Simulation summary

Compound & System & Method & Remark & Mean cation Bader charge in cation plane 13 [e] & Mean cation Bader charge in cation plane 14 [e] & Mean cation Bader charge in cation plane 15 [e] & Mean cation Bader charge in cation plane 16 [e] & Mean cation Bader charge in cation plane 17 [e] \\
\hline
tetragonal P4mm BaTiO$_{3}$ (001) grown on a SrO-terminated SrRuO$_{3}$(001) bottom electrode and capped with a Pd(001) top electrode, in short circuit & thickness 17 cation planes, TiO$_{2}$ ending, SrRuO$_{3}$ (cubic perovskite) and Pd (fcc) strained to fit the film, abrupt monodomain, downward polarization, plane 1 at the top interface & r2SCAN+rVV10 & not checked against measurements & 2.29 & 1.56 & 2.29 & 1.56 & 2.28 \\